Simulation summary

Al substituting for Si at the Σ3 (111)[1-10] symmetric tilt grain boundary in fluorite NiSi2, one solute atom per 0.88 nm² / PBEsol (remark: not checked against measurements) / E_seg,min (from a substitutional site in bulk NiSi2, negative if bound) 0.47 eV